Computed values

ωB97M-V/SMD//B3LYP-D4 with no outer waters gives [B(C4H4O6)(OH)](aq) (trigonal planar, singlet, ligand bound by 2 alcohol O, protonated at carboxyl O ×2; ligand, in any protonation state: L-tartrate) a lowest Wiberg bond order from B to the ligand's alcohol O of 0.92, a highest Wiberg bond order from B to the ligand's alcohol O of 0.93 and a Wiberg index W_B–OH of 1.07.